DFT results

We ran PBE0@PBE on the (110) surface of ordered Mg₀.₅Zn₀.₅O in P4/mmm (8.6 Å film) and found that its conduction band minimum below the vacuum level is 2.78 eV.
We ran PBE+D3(BJ) on a sheet of GaInSeTe in R3m (2 layers) (remark: doubtful) and found that its conduction band minimum below the vacuum level is 4.89 eV.
When a sheet of GaTe (gallium telluride) in R3m (2 layers) is calculated with optB88-vdW, the conduction band minimum below the vacuum level is 4.24 eV.
We ran GGA-PBE on Pt₂CuAl₆ intermetallic in I4/mmm and found that its bulk elastic modulus is 116 GPa.
When the (010) surface of In2Al3PAs4 in Imm2 (8.2 Å film) is calculated with GGA-PBEsol, the conduction band minimum below the vacuum level is 4.22 eV.
When the (110) surface of WGe₂ (tungsten germanide) in I4/mmm (14.0 Å film) is calculated with DFT-LDA, the mean density of states in a window of roughly ±0.2 eV centred on E_F is 0.600 states/eV per atom.
We ran SevenNet-l3i5 (machine-learned potential) on ordered Hf₀.₅Zr₀.₅O₂ in P4̄m2 and found that its V/N is 11.5 Å3/atom.
When Pb on the Ga site (site 1 of 3) in ordered In₀.₂₅Ga₀.₇₅Te in P3m1 (1 in 12) is calculated with rev-vdW-DF2 (remark: doubtful: it includes the strain energy of another functional's geometry), the energy of substitution is 1.08 eV.
We ran PBE+D3(BJ) on the neutral Ge self-interstitial in GeN₄Si₂ in Pm (42-atom cell, from the pure elements) (remark: doubtful: it includes the strain energy of another functional's geometry) and found that its formation energy E_f is 4.92 eV.
We ran GGA-PBEsol on MgO₂ (magnesium oxide) in R3̄m and found that its lattice parameter a is 3.170 angstrom and its length of lattice vector c is 10.39 angstrom.
When NbW₂MoSe₈ (niobium tungsten molybdenum selenide) in P6̄m2 is calculated with r²SCAN+D3(BJ), the formation energy per atom is -0.73 eV per atom.
When the (101̄0) surface of Ru₂B₃ (ruthenium boride) in P6₃/mmc (10.0 Å film) is calculated with GGA-PBE, the workfunction is 5.01 eV.